Simulation summary

IrTlRbCl₆ [P312] by r²SCAN+rVV10 -> separation of the two highest valence bands in the VBM spin channel 0.44 eV
Ce₂NaRbS₄ [Imma] by r²SCAN+rVV10 -> separation of the two highest valence bands in the VBM spin channel 0.00 eV, splitting between the highest spin-up and highest spin-down valence states 2.20 eV